Simulation summary

Compound, Space group, System, Theory, Remark, Result
MgLaNO, Pmc21, -, vdW-DF2, doubtful, harmonic average of the effective mass of holes over crystal directions 1.234 m_e
Ca4LuB3O10, Cm, -, r2SCAN, -, a-axis length 8.043 Å; lattice constant b 15.95 Å; c lattice constant 3.486 Å
La5Cu4Zn (101), P4/mmm, thickness t = 7.1 Å, vdW-DF, -, workfunction 2.58 eV
LiRuO3, C2/m, "neutral oxygen vacancy (VO) (site 2 of 2), 30-atom simulation cell", MS0, -, average DOS within approximately ±0.4 eV of the Fermi level 0.448 states/eV per atom
Au3Zn13, Amm2, "neutral antisite gold on the zinc sublattice (AuZn) (site 4 of 7), 32-atom simulation cell, Au-rich chemical potentials", PBEsol, -, E_f -0.59 eV
Li2Si3GeAs6, P1, -, PBEsol, -, V/N 21.7 Å³ per atom
TiAlBr2Cl4, P-1, -, PBEsol, -, V/N 22.4 Å³ per atom
W3GaAl3Ge2, C2, "substitutional cadmium on the aluminum site (CdAl) (next to 3 Ga, 2 Ge and 5 W), 1 in every 9 substituted", r2SCAN, -, average DOS within approximately ±0.4 eV of the Fermi level 0.290 states/eV per atom
Cs2PbSbH, P21/m, -, PBEsol, -, B0 14 GPa
LaYBi2, R-3m, "substitutional germanium on the bismuth site (GeBi), 1 in every 14 substituted", r2SCAN, -, a-axis length 4.575 Å; c lattice constant 22.34 Å; average nearest-neighbor distance at the 6-coordinate dopant site 3.079 Å; per-atom volume change ΔV/V0 -1.352 %
chalcopyrite CdSnP2, I-42d, "Se substituting for Sn, 1 in 8", PBEsol, -, substitution energy 2.16 eV
SrLaRu2Ge2, P4mm, "Hf substituting for La, 1 in 4", SevenNet-l3i5 (machine-learned potential), -, substitution energy 0.83 eV
MgLa7, Fm-3m, "neutral antisite lanthanum on the magnesium sublattice (LaMg), 32-atom simulation cell, Mg-rich chemical potentials", r2SCAN, -, E_f 0.33 eV
SrMg2Ag9, C2/m, "substitutional zinc on the silver site (ZnAg) (site 1 of 3), 1 in every 27 substituted", PBEsol, -, substitution energy -0.35 eV
Hf7TiC8, C2/m, -, r2SCAN, -, a-axis length 11.29 Å; lattice constant b 6.517 Å; c lattice constant 5.642 Å; conventional unit cell angle β 109.5 deg
RbK2H2F (110), I4/mmm, thickness t = 5.6 Å, PBEsol, -, E_vac − E_CBM 0.67 eV